Calculated properties

| formula | symmetry | case | method | remark | total spin moment m$_{s}$ of the cell [μ_B] | largest local spin magnetic moment μ$_{spin}$ [μ_B] |
|---|---|---|---|---|---|---|
| monoclinic Ca$_{2}$MgSi$_{2}$Sr | P2$_{1}$/c | La incorporated on the Ca sublattice (LaCa) (8-fold site), 1 out of 8 | r2SCAN+rVV10 | doubtful: the moment doesn't fit the electron count, so bands are partly filled on this k-mesh | 0.801 | 0.081 |
| hexagonal Br$_{2}$PPb$_{2}$Rb | P-6m2 | S incorporated on the P sublattice (SP), 1 out of 4 | SCAN | doubtful | 0.213 | 0.019 |